DFT results

When a monoclinic AgF$_{6}$FeK(100) slab in C2 (5.9 Å film) is calculated with optB88-vdW (remark: doubtful: it includes the strain energy of another functional's geometry), the surface energy is 0.5 J/m2.
We ran PBEsol on a tetragonal Al$_{3}$Ru$_{2}$Zn(101) slab in P4/mmm (11.7 Å film) and found that its surface energy is 2.5 J/m2.
We ran PET-OMAD-S (machine-learned potential) on the (001) surface of Ca3Au4Ge2 in C2/m (15.9 Å film) and found that its surface energy is 0.6 J/m2.
We ran MACE-MPA-0 (machine-learned potential) on a rock salt cerium antimonide(001) slab (12.5 Å film) and found that its surface energy is 0.6 J/m2.
We ran PET-MAD-S 1.6 (machine-learned potential) on the (110) surface of TaMo8 in I4/mmm (6.7 Å film) and found that its surface energy is 3.0 J/m2.
We ran r2SCAN on a monoclinic ordered Sr$_{0.2}$Ca$_{0.8}$O(010) slab in C2/m (6.8 Å film) and found that its surface energy is 1.5 J/m2.
We ran optPBE-vdW on a hexagonal Bi$_{2}$GaZr$_{6}$(10$\bar{1}$0) slab in P$\bar{6}$2m (13.3 Å film) (remark: doubtful: it includes the strain energy of another functional's geometry) and found that its surface energy is 1.4 J/m2.
We ran AM05 on an orthorhombic ordered W$_{0.5}$Mo$_{0.5}$(010) slab in Amm2 (8.9 Å film) (remark: doubtful: it includes the strain energy of another functional's geometry) and found that its surface energy is 3.5 J/m2.